Computed values

compound	system	theory	remark	result
hydroxylated (101) surface of α-cristobalite SiO2, 4.9 OH nm⁻², all single silanols	reaction O-Cu(dmap)* + H2O → O-Cu(OH)* + Hdmap (co-reactant's ligand exchange; following O-H* + Cu(dmap)2 → O-Cu(dmap)* + Hdmap; the grafted Cu is bonded to one O and one OH of the surface; dmap = 1-dimethylamino-2-propoxo), 1.63 nm² supercell	transition-state theory on HSE06-D3(BJ)//r2SCAN+rVV10	r2SCAN+rVV10 missed its lab check on barriers; the products lie above the transition state; the reference surface relaxed to a lower form	base-10 logarithm of the per-site rate (s⁻¹, per free site) of barrier crossing from the gas at 1 Torr and 100 °C -1.6; base-10 logarithm of the per-site rate (s⁻¹, per free site) of barrier crossing from the gas at 1 Torr and 200 °C -0.9; base-10 logarithm of the per-site rate (s⁻¹, per free site) of barrier crossing from the gas at 1 Torr and 300 °C -0.4; base-10 logarithm of the per-site rate (s⁻¹, per free site) of barrier crossing from the gas at 1 Torr and 400 °C 0.0; log10 k_ads→TS (k in s⁻¹) at 100 °C 0.7; log10 k_ads→TS (k in s⁻¹) at 200 °C 3.3
Ge(100)-(2×1), with one H on each dimer atom	etch step (*Ge)2(*GeH)GeBr + H2O(g) → (*Ge)2GeBr(OH) + *GeH2 (H2O breaking the Ge-Ge dimer bond), 1.28 nm² cell	transition-state theory on rev-vdW-DF2//r2SCAN+rVV10	r2SCAN+rVV10 missed its lab check on barriers	log10 reaction rate (s⁻¹ per free site, from gas, 1 Torr, 25 °C) -13.9; log10 reaction rate (s⁻¹ per free site, from gas, 1 Torr, 250 °C) -6.9; log10 reaction rate (s⁻¹ per free site, from gas, 1 Torr, 600 °C) -3.0; log10 of the elementary-step rate constant in s⁻¹ from the adsorbed state at T = 25 °C -8.3; log10 of the elementary-step rate constant in s⁻¹ from the adsorbed state at T = 250 °C 0.2